substrate-free HfO<sub>2</sub> film 8 cation layers thick, cut parallel to the (001) plane of the monoclinic P21/c crystal, with 2 × (O replaced by 2 F) on each face per 26 Å² cell; HSE06 on r2SCAN+rVV10 geometries (remark: not checked against measurements; the k-mesh can miss a band edge); ionization energy averaged over both surfaces: 10.39 eV; EA (average of both surfaces): 4.64 eV; calculated bandgap (counting any surface states): 5.74 eV
free-standing (101) slab of tetragonal (P42/nmc) ZrO<sub>2</sub> with 3 cation layers, indexed on a 3.6 × 3.6 × 5.2 Å cell, with 4 H2O taken up on each face per 45 Å² cell; one-shot HSE06 on r2SCAN+rVV10 orbitals and geometries (remark: not checked against measurements; sensitive to the arrangement of H; the k-mesh can miss a band edge); ionization energy averaged over both surfaces: 6.71 eV; EA (average of both surfaces): 0.95 eV; calculated bandgap (counting any surface states): 5.76 eV